compound	symmetry	experimental value	theory	calculated bandgap [eV]
AlB2-type TaB2	-	band gap = 0 eV (metallic, no gap)	r²SCAN	0.00
KTlZn2(BO3)2	P-1, No. 2	-	r²SCAN	3.49